Calculated properties

Crystal  System  Theory  Remark  Result
interstitial-type O defect in an electrode/dielectric/electrode stack of Ru(0001) and amorphous HfO$_2$  7.5 Å from the electrode's outer plane at interface 1, in the amorphous HfO2, 10.5×10¹³ per cm²  LAK  one site in one model; includes another atom's leaving its site  charge state at the electrode's Fermi level -2 e; number of Bader electrons that the electrode gains from the defect -0.86; Bader charge of the O atom -1.35 e
N_O in a stack of (010)-oriented m-HfO$_2$ between (001)-oriented TiN electrodes  10.0 Å from the electrode's outer plane at interface 1, in the monoclinic HfO2, at a site bonded to 3 Hf, 9.4×10¹³ per cm²  DFT (r2SCAN)  one site in one model  charge state at the electrode's Fermi level -1 e; number of Bader electrons that the electrode gains from the defect -0.43; Bader charge of the N atom -1.66 e; length of the N atom's shortest bond, to Hf 1.97 Å
O vacancy in amorphous Al$_2$O$_3$ stack with W(110) electrodes  7.2 Å from the electrode's outer plane at interface 1, in the amorphous Al2O3, at a site bonded to 3 Al, 8.8×10¹³ per cm²  LAK  one site in one model  charge state at the electrode's Fermi level 0.00 e
interstitial F in a stack of orthorhombic Hf0.5Zr0.5O2 between TiN(111) electrodes with 5.6 more O per nm²  7.9 Å from the electrode's outer plane at interface 1, in the orthorhombic Hf0.5Zr0.5O2, 6.3×10¹³ per cm²  hybrid DFT (HSE06)  one site in one model; run without spin  charge state at the electrode's Fermi level -1 e; number of Bader electrons that the electrode gains from the defect -0.42; length of the F atom's shortest bond, to Hf 2.16 Å; Bader charge of the F atom -0.81 e